Computed values

HfSnS4 (C2/m)
functional: TM
remark: doubtful: it includes the strain energy of another functional's geometry
ΔEf: -1.06 eV per atom

Ti4Ga3Al (Pmm2)
functional: DFT-r2SCAN
ΔEf: -0.48 eV per atom

rhombohedral hafnium vanadium telluride (Hf₃VTe₈) (R3̄m)
functional: PET-OMat-S (machine-learned potential)
remark: doubtful: it includes the strain energy of another functional's geometry
ΔEf: -0.67 eV per atom

tetragonal Ti₁₂Cu₃Ni intermetallic (I4/mmm)
functional: DFT-PBEsol
ΔEf: -0.10 eV per atom